DFT results

Q: What does r2SCAN molecular dynamics give for one impact of a neutral 50 eV Ar atom on a-Si<sub>3</sub>N<sub>4</sub> with F and NH after structural rearrangement (impact at θ<sub>i</sub> = 30°, aimed 1.59 Å off H lying 1.0 Å below the top and 1.66 Å off N lying 1.8 Å below the top, slab held at 0 K) (remark: one trajectory, not a mean; a learned potential made the glass)?
A: The minimum projectile–F distance along the trajectory is 2.47 Å, the minimum projectile–H distance along the trajectory is 1.80 Å, the minimum projectile–N distance along the trajectory is 1.51 Å, the minimum projectile–Si distance along the trajectory is 1.78 Å, the largest recoil energy imparted to any one silicon atom of the target is 2.57 eV and the largest recoil energy imparted to any one nitrogen atom of the target is 13.44 eV.